Computed values

Fe$_4$Pt$_3$ (I4/mmm, No. 139) by GAM => electronic DOS in a window of about ±0.2 eV centered on the Fermi energy 0.903 states/eV per atom, spin polarisation near the Fermi level -72.52 %, largest on-site spin moment 2.977 μ_B
AlCd$_2$CrO$_5$ (Ima2, No. 46) by PBE+U => magnetic moment per atom 0.33 μB/atom
H$_8$PbSr$_2$ (C2/m, No. 12), on the lattice of Sr2SnH8 by r2SCAN => ⟨d$_{NN}$⟩ 2.100 Å, average of the 6 shortest interatomic distances from the Pb site 1.939 Å
Li2GaMnSe4 (P2/m), no spin by N12 => electronic DOS in a window of about ±0.4 eV centered on the Fermi energy 0.855 states/eV per atom
AgCu$_3$Ga$_3$ (I4mm, No. 107) by MS1 (remark: doubtful: it includes the strain energy of another functional's geometry) => formation energy per atom -0.06 eV per atom
BeNa$_2$P$_2$Pb (P3m1, No. 156), -1% biaxial strain in the (0001) plane by HSE06 => calculated direct band gap 1.097 eV, strain energy 2.096 meV/atom, average in-plane stress (σ$_{xx}$ + σ$_{yy}$)/2 (tensile > 0) -1.428 GPa
TaV2Si6 (C222), at 2.5 GPa by PBEsol => electronic DOS in a window of about ±0.2 eV centered on the Fermi energy 0.488 states/eV per atom
RbSe$_4$TlY$_2$ (P-6m2, No. 187), +2% biaxial strain in the (11-20) plane by LAK (remark: doubtful) => electron effective mass m* 0.86 m0